Computed values

[r2SCAN meta-GGA] BaB2S4 (P21/c): constant-volume specific heat capacity at 298 K = 0.470 J/g·K